Computed values

Within r2SCAN+rVV10, antipolar o-ZrO2 (Pbca) with Sn substituted at 6.25% of the cation sites (clamped to the polar phase's (001) plane at 0% biaxial strain, in its own lowest orientation, one quasi-random Zr30Sn2O64 cell) is found to have an effective coordination number of Sn of 6.9, a mean bond length of Sn of 2.131 Å, an effective coordination number of Zr of 6.8, a mean bond length of Zr of 2.150 Å, an effective coordination number of O of 3.5 and a mean bond length of O of 2.146 Å.